First-principles data

compound, system, method, remark, result
α-cristobalite SiO2(101) with 4.9 single silanols per nm², "reaction Hf-O-H* + Zr(NMe2)4 → Hf-O-Zr(NMe2)3* + HNMe2 (next cycle's ligand exchange; following O-H* + HfCl4 → O-HfCl3* + HCl and then O-HfCl3* + H2O → O-HfCl2(OH)* + HCl and then O-HfCl2(OH)* + H2O → O-HfCl(OH)2* + HCl and then O-HfCl(OH)2* + H2O → O-Hf(OH)3* + HCl; the grafted Hf is bonded to one O and one OH of the surface), 1.63 nm² cell", r2SCAN+rVV10, this method missed its lab check on barriers, "activation barrier (from the adsorbed state) 0.19 eV; transition-state energy (relative to the separated reactants) -2.01 eV; reverse barrier (from the adsorbed products) 0.99 eV; overall barrier (largest rise from any state to a later one, desorption included) 1.38 eV"
the gas-phase reaction Al(CH3)3 + SiF(OH)(OSiH3)2 → Al(OSiF(OSiH3)2)(CH3)2 + CH4, second reactant: a molecular model of a silanol beside a fluoride; surface modeled: silica, PBE0-D3(BJ)//ωB97X-D3(BJ), "not checked against measurements; the new group bends back onto the metal, which a surface may not allow", reaction enthalpy at 298 K -176.9 kJ/mol
H-passivated Si(110) with a single H bonded to every outermost Si atom, "reaction Si-H* + BuSH → Si-SBu* + H2 (BuSH = butanethiol), simulation cell cross-section 1.25 nm²", optB88-vdW//r2SCAN+rVV10, not checked against measurements, reaction energy (from the separated reactants to the adsorbed products) -0.90 eV; reaction energy (from the separated reactants to the separated products) -0.84 eV; desorption energy of the gaseous product 0.07 eV
β-Si3N4(0001) with 6.0 NH2 and 6.0 NH per nm², "etch step (*N)2(*NH)Hf(NH2) + HF(g) + H2O(g) → (*N)2(*NH)HfF + H2O(g) + NH3(g) (HF replacing NH2, with H2O as the proton's relay; Hf in place of the reacting Si atom; the site also has a dative bond to *NH), 1.50 nm² cell", HSE06-D3(BJ)//r2SCAN+rVV10, r2SCAN+rVV10 missed its lab check on barriers; a barrierless path may exist; a higher saddle may lie on the way; the saddle covers only a later part of the step; the saddle covers only part of the step; the saddle may be that of another motion, reverse barrier (from the adsorbed products) 0.21 eV
Si(001)–SiO2 interface, Si atom (bonded to 1 F at 1.61 Å and 3 Si at 2.33 to 2.43 Å; bonded to the added F; 0.8 Å into the Si from the interface) at a Si dangling bond (backed by three Si) with added F (charge 0; at the interface) in a stack, HSE06 ΔSCF, atoms' shifts narrowly missed their lab check; one small model of the interface; the frozen core made Si's shifts 12% too large in test molecules, core-level Si 2p binding-energy shift (relative to the mean line inside the Si without the defect) 1.10 eV
layered Ruddlesden-Popper perovskite Ca2SnO4, "stress-free, space group Pbca, the ideal Ruddlesden-Popper cell's axes a ≤ b", PBEsol on r2SCAN+rVV10 geometries, not checked against measurements, mean Born effective charge of O along a -2.22 e; mean Born effective charge of O along b -2.22 e; mean Born effective charge of O along c -2.13 e
unsupported 5-cation-layer HfO2 (211) slab cleaved from the antipolar Pbca phase, "-3% biaxially strained bare slab, indexed to a 10.0 × 5.2 × 5.0 Å cell", r2SCAN+rVV10, not checked against measurements, "spacing between cation layers 1 and 2 (counted from the surface, mean of both faces) 3.024 Å; spacing between cation layers 2 and 3 (counted from the surface, mean of both faces) 3.012 Å"
O vacancy near the amorphous HfO2/amorphous InGaZnO4 interface, "layer: amorphous InGaZnO4, distance from interface 2: 6.5 Å, bonded atoms: 1 Ga + 1 In + 1 Zn", HSE06 hybrid DFT, one site in one model; a metastable level; this method missed its lab check, transition level above valence band of amorphous InGaZnO4 (+1/0) 1.62 eV; transition level below conduction band of amorphous InGaZnO4 (+1/0) 1.01 eV; transition level above valence band of amorphous HfO2 (+1/0) 1.06 eV; transition level below conduction band of amorphous HfO2 (+1/0) 4.50 eV